{"formula": "C12H20AuF6N4Sb", "sg": "P-1", "xc": "r2SCAN+rVV10", "electron mass (at 18° from [10−1]) [m_e]": 4.1, "electron mass (at 23° from the normal to the ac plane) [m_e]": 5.9, "electron mass (at 14° from [111]) [m_e]": 6.6}
{"formula": "sodium palladium chromium sulfide (Na3PdCr2S6)", "sg": "C2/m", "xc": "r2SCAN meta-GGA", "electron mass (at 7° from a) [m_e]": 2.2, "electron mass (along b) [m_e]": 9.0, "electron mass (at 7° from the normal to the ab plane) [m_e]": 10}
{"formula": "lithium barium yttrium bromide (LiBaYBr6)", "sg": "P-31c", "xc": "r2SCAN+rVV10", "electron mass (in the ab plane) [m_e]": 3.0, "electron mass (along c) [m_e]": 5.2}
{"formula": "barium bismuth tantalum oxide (BaBi2Ta2O9)", "sg": "Cmc21", "xc": "r2SCAN meta-GGA", "electron mass (along c) [m_e]": 0.34, "electron mass (along b) [m_e]": 0.36}
{"formula": "Rb2B2Se7", "sg": "C2/c", "xc": "r2SCAN+rVV10", "electron mass (at 15° from the normal to the bc plane) [m_e]": 0.29, "electron mass (at 15° from c) [m_e]": 2.6, "electron mass (along b) [m_e]": 10}
{"formula": "Be2 P4 Si1 Sn1", "sg": "I-4", "xc": "r2SCAN meta-GGA", "electron mass (in the ab plane) [m_e]": 0.30, "electron mass (along c) [m_e]": 0.73}
{"formula": "C15H19CoO", "sg": "P-1", "xc": "r2SCAN+rVV10", "electron mass (at 8° from a) [m_e]": 5.5, "electron mass (at 28° from the normal to the ac plane) [m_e]": 29}
{"formula": "BiPS4", "sg": "Ibca", "xc": "r2SCAN+rVV10", "electron mass (along b) [m_e]": 0.30, "electron mass (along a) [m_e]": 0.50, "electron mass (along c) [m_e]": 1.2}
{"formula": "cesium yttrium magnesium chloride (CsYMgCl6)", "sg": "P312", "xc": "r2SCAN+rVV10", "electron mass (in the ab plane) [m_e]": 2.9, "electron mass (along c) [m_e]": 17}
{"formula": "rubidium potassium mercury fluoride (Rb2KHgF5)", "sg": "Immm", "xc": "r2SCAN meta-GGA", "electron mass (along a) [m_e]": 0.60, "electron mass (along c) [m_e]": 0.70, "electron mass (along b) [m_e]": 0.80}
{"formula": "Cl1 Co1 F2", "sg": "P-1", "xc": "r2SCAN+U+rVV10", "electron mass (at 6° from b) [m_e]": 0.43, "electron mass (at 6° from a) [m_e]": 4.1, "electron mass (normal to the ab plane) [m_e]": 32}
{"formula": "CsOH·3H2O", "sg": "P21/c", "xc": "r2SCAN+rVV10", "electron mass (at 9° from the normal to the ab plane) [m_e]": 0.44, "electron mass (across that direction) [m_e]": 0.48}
{"formula": "terbium dysprosium chloride (TbDyCl3)", "sg": "C2/m", "xc": "r2SCAN+rVV10", "electron mass (along b) [m_e]": 0.87, "electron mass (at 8° from c) [m_e]": 1.4, "electron mass (at 8° from the normal to the bc plane) [m_e]": 5.5}
{"formula": "Ge1 Ni1 O6 Tl2", "sg": "C2/m", "xc": "r2SCAN+U", "electron mass (at 3° from the normal to the bc plane) [m_e]": 0.23, "electron mass (across that direction) [m_e]": 0.20}
{"formula": "potassium plutonium chloride (K2PuCl5)", "sg": "Pnma", "xc": "r2SCAN+rVV10", "electron mass (along b) [m_e]": 2.6}
{"formula": "As2 P1 Sb1 Sr6", "sg": "P21/c", "xc": "r2SCAN+rVV10", "electron mass (at 13° from c) [m_e]": 0.19, "electron mass (along b) [m_e]": 0.23, "electron mass (at 13° from the normal to the bc plane) [m_e]": 0.27}
{"formula": "As1 Ca2 P1", "sg": "P-6m2", "xc": "r2SCAN+rVV10", "electron mass (in the ab plane) [m_e]": 0.57, "electron mass (along c) [m_e]": 0.23}
{"formula": "rubidium gallium selenide (Rb3GaSe3)", "sg": "C2/m", "xc": "r2SCAN+rVV10", "electron mass (at 16° from [101]) [m_e]": 0.26, "electron mass (along b) [m_e]": 0.29, "electron mass (at 9° from [10−1]) [m_e]": 0.35}
{"formula": "Gd2Zr2O5Se2", "sg": "I4/mmm", "xc": "r2SCAN meta-GGA", "electron mass (in the ab plane) [m_e]": 0.67}
{"formula": "lithium protactinium uranium oxide (LiPa2UO8)", "sg": "F222", "xc": "r2SCAN meta-GGA", "electron mass (along b) [m_e]": 7.0, "electron mass (along a) [m_e]": 8.7}
{"formula": "rubidium potassium magnesium antimonide (RbKMg2Sb2)", "sg": "P4mm", "xc": "r2SCAN+rVV10", "electron mass (in the ab plane) [m_e]": 0.22, "electron mass (along c) [m_e]": 1.4}
{"formula": "strontium tin oxide (SrSnO3)", "sg": "Imma", "xc": "r2SCAN meta-GGA", "electron mass (along a) [m_e]": 0.30, "electron mass (along b) [m_e]": 0.35, "electron mass (along c) [m_e]": 0.37}
{"formula": "MgGaON", "sg": "Pca21", "xc": "r2SCAN meta-GGA", "electron mass (along c) [m_e]": 0.25, "electron mass (along b) [m_e]": 0.27, "electron mass (along a) [m_e]": 0.27}
{"formula": "potassium lead bromide (KPbBr3)", "sg": "Cmcm", "xc": "r2SCAN+rVV10", "electron mass (along a) [m_e]": 0.35, "electron mass (along c) [m_e]": 0.47, "electron mass (along b) [m_e]": 2.4}